Formula, Symmetry, Case, Functional, Remark, Substitution energy [eV]
Pt5CdAs, P4/mmm, "Si substituting for As, 1 in 4", DFT (PBE), -, -1.24
WS2, -, "As substituting for S in a sheet, 1 in 24", DFT-LDA, doubtful: it includes the strain energy of another functional's geometry, 2.60
SnGe11, P3m1, "P substituting for Ge (site 10 of 11), 1 in 44", DFT (PBE), doubtful, 0.21
Ti2CGe MAX phase, "P6_3/mmc, No. 194", "Zr_Ti defect, site fraction 1/16", PET-OMAD-S (machine-learned potential), -, 0.32
In2GaSb2As, "Cm, No. 8", "Mg_Ga defect, site fraction 1/6", r2SCAN meta-GGA, -, 0.07
Cu2SeTe, "Pmm2, No. 25", "Ga_Cu defect (8-fold site), site fraction 1/16", PBE+D3(BJ), doubtful, -0.48
δ-Pd2Al3, P-3m1, "Zn substituting for Al (6-fold site), 1 in 18", r2SCAN meta-GGA, -, 0.67
NbMoS4, P-6m2, "As substituting for S (next to 3 Nb), 1 in 16", DFT (PBE), doubtful: it includes the strain energy of another functional's geometry, 2.06